DFT results

Q: What does RPBE give for TaN (P-6m2) (WC-type phase, under pure shear stress on (11-22) along [-1-123]) (remark: the same calculation in r2SCAN missed its lab check)?
A: The ideal shear strength (first maximum of the true stress) is 65.2 GPa.

Q: What does DFT (PBEsol) give for GaAs (F-43m) (under a constant hydrostatic tension of 2 GPa, in shear on (111) along [11-2], other stresses relaxed, stress and strain counted from the hydrostatic state) (remark: not checked against measurements; another distortion may set in much earlier)?
A: The ideal shear strength (first maximum of the true stress) is 5.24 GPa and the shear strain (engineering) at peak stress is 31.5 %.

Task: estimate the RPBE result for Ir (Fm-3m) ((110)[001] shear loading, all other σ_ij = 0) (remark: the same calculation in r2SCAN missed its lab check; in r2SCAN an instability sets in before the peak).
Answer: ideal shear strength (first maximum of the true stress) 35.8 GPa

Q: What does DFT (PBEsol) give for Rh (Fm-3m) ((111)[11-2] shear loading, all other σ_ij = 0) (remark: the same calculation in r2SCAN missed its lab check)?
A: The ideal shear strength (first maximum of the true stress) is 13.9 GPa.

Q: What does HSE06 on r2SCAN geometries give for an ordered alloy with Y on 1 of 6 Al sites in AlN (P63mc) (wurtzite-type, uncharged Al5YN6 cell in space group P31m, under pure shear stress along [-12-10] on (10-10), remaining stresses relaxed) (remark: not checked against measurements; earlier instabilities weren't tested)?
A: The theoretical shear strength estimated at the r2SCAN peak-stress strain is 15.1 GPa.

Q: What does RPBE give for ZnO (P63mc) (wurtzite structure, in shear on (0001) along [1-100], other stresses relaxed) (remark: the same calculation in r2SCAN missed its lab check)?
A: The ideal shear strength (first maximum of the true stress) is 8.33 GPa.

Q: What does DFT (PBEsol) give for an ordered alloy with C on 1 of 16 Si sites in Si (Fd-3m) (neutral Si15C supercell, space group F-43m, (111)[11-2] shear, all other stress components relaxed) (remark: not checked against measurements; earlier instabilities weren't tested)?
A: The ideal shear strength (first maximum of the true stress) is 5.99 GPa, the shear strain (engineering) at peak stress is 24.5 % and the change in ideal shear strength relative to the pure host is -10.7 %.

Q: What does DFT (PBEsol) give for W (Im-3m) ((112)[-1-11] shear loading, all other σ_ij = 0) (remark: the same calculation in r2SCAN missed its lab check)?
A: The ideal shear strength (first maximum of the true stress) is 18.3 GPa.

Task: estimate the DFT (PBEsol) result for TaLiO3 (R3c) (LiNbO3-type phase, under pure shear stress on (0001) along [1-100]) (remark: the same calculation in r2SCAN missed its lab check).
Answer: ideal shear strength (first maximum of the true stress) 8.20 GPa

Q: What does RPBE give for Ta (Im-3m) ((001)[100] shear loading, all other σ_ij = 0) (remark: the same calculation in r2SCAN missed its lab check)?
A: The ideal shear strength (first maximum of the true stress) is 13.0 GPa.

Task: estimate the r2SCAN meta-GGA result for Mo (Im-3m) ((112)[-1-11] shear at a constant hydrostatic pressure of 4 GPa, other stress components relaxed, stress and strain relative to the hydrostatic state) (remark: not checked against measurements).
Answer: ideal shear strength (first maximum of the true stress) 17.1 GPa and shear strain (engineering) at peak stress 17.5 %

Q: What does r2SCAN meta-GGA give for AlRu (Pm-3m) ((110)[001] shear at a constant hydrostatic pressure of 8 GPa, other stress components relaxed, stress and strain relative to the hydrostatic state) (remark: not checked against measurements; run without spin, though a magnetic state lies lower at the highest stress; in r2SCAN an instability sets in before the peak)?
A: The ideal shear strength (first maximum of the true stress) is 21.3 GPa and the shear strain (engineering) at peak stress is 24.5 %.

Task: estimate the DFT (PBEsol) result for Al2O3 (R-3c) (corundum lattice, sheared along [0-111] on the (01-12) plane, remaining stresses kept at zero) (remark: the same calculation in r2SCAN missed its lab check).
Answer: ideal shear strength (first maximum of the true stress) 29.5 GPa

Q: What does DFT (PBEsol) give for Si3N4 (P63/m) (β-Si3N4-type structure, in shear on (01-10) along [0001], other stresses relaxed) (remark: the same calculation in r2SCAN missed its lab check)?
A: The ideal shear strength (first maximum of the true stress) is 17.8 GPa.

Task: estimate the RPBE result for CaF2 (Fm-3m) (fluorite-type structure, in shear on (001) along [100], other stresses relaxed) (remark: the same calculation in r2SCAN missed its lab check; in r2SCAN an instability sets in before the peak).
Answer: ideal shear strength (first maximum of the true stress) 6.37 GPa

Q: What does r2SCAN meta-GGA give for ZrB2 (P6/mmm) (AlB2-type structure, in shear on (11-22) along [-1-123], other stresses relaxed) (remark: this method missed its lab check)?
A: The ideal shear strength (first maximum of the true stress) is 41.4 GPa and the ratio of ideal shear strength to shear modulus is 0.221.

Q: What does RPBE give for Au (Fm-3m) ((111)[-1-12] shear loading, all other σ_ij = 0) (remark: the same calculation in r2SCAN missed its lab check; in r2SCAN an instability sets in before the peak)?
A: The ideal shear strength (first maximum of the true stress) is 1.58 GPa.

Task: estimate the r2SCAN meta-GGA result for TiN (Fm-3m) ((110)[001] shear loading, all other σ_ij = 0) (remark: this method missed its lab check; in r2SCAN an instability sets in before the peak).
Answer: ideal shear strength (first maximum of the true stress) 63.2 GPa and ratio of ideal shear strength to shear modulus 0.343

Q: What does RPBE give for SiC (P63mc) (polytype 4H, shear plane (11-22), shear direction [-1-123], other σ_ij = 0) (remark: the same calculation in r2SCAN missed its lab check)?
A: The ideal shear strength (first maximum of the true stress) is 30.8 GPa.

Task: estimate the DFT (PBEsol) result for Pd (Fm-3m) ((111)[11-2] shear loading, all other σ_ij = 0) (remark: the same calculation in r2SCAN missed its lab check).
Answer: ideal shear strength (first maximum of the true stress) 2.37 GPa

Q: What does RPBE give for an ordered alloy with In on 1 of 2 Ga sites in GaN (P63mc) (wurtzite structure, neutral GaInN2 cell of symmetry P3m1, In fills whole (0001) planes, in shear on (10-10) along [-12-10], other stresses relaxed) (remark: not checked against measurements; earlier instabilities weren't tested)?
A: The ideal shear strength (first maximum of the true stress) is 11.5 GPa, the shear strain (engineering) at peak stress is 28 % and the change in ideal shear strength relative to the pure host is -38.2 %.

Q: What does r2SCAN meta-GGA give for InP (F-43m) ((110)[1-10] shear loading, all other σ_ij = 0) (remark: this method missed its lab check; another distortion may set in much earlier)?
A: The ideal shear strength (first maximum of the true stress) is 6.03 GPa and the ratio of ideal shear strength to shear modulus is 0.271.

Task: estimate the r2SCAN meta-GGA result for MoSi2 (I4/mmm) (C11b-type structure, fully relaxed shear deformation in the (001)[100] system) (remark: this method missed its lab check).
Answer: ideal shear strength (first maximum of the true stress) 37.0 GPa and ratio of ideal shear strength to shear modulus 0.174

Task: estimate the RPBE result for Cu (Fm-3m) ((111)[11-2] shear at a constant hydrostatic pressure of 4 GPa, other stress components relaxed, stress and strain relative to the hydrostatic state) (remark: not checked against measurements).
Answer: ideal shear strength (first maximum of the true stress) 2.15 GPa and shear strain (engineering) at peak stress 14 %